Calculated properties

Within N12-SX, a 2D form of MgSb2F8 [C2/m] (1 monolayer) is found to have a calculated band gap of 6.45 eV.
Within DFT (PBEsol), Sc3InSi4O14 [R-3m] is found to have a calculated band gap of 2.95 eV.